First-principles data

Mg2LaSmCu4 in P-6m2
functional: GGA-PBEsol
remark: doubtful
density of states within about 0.2 eV of the Fermi level: 1.694 states/eV per atom

hexagonal intermetallic NiAuPd₃Ag in P6̄m2
functional: optPBE-vdW
energy of formation: 0.1 eV/atom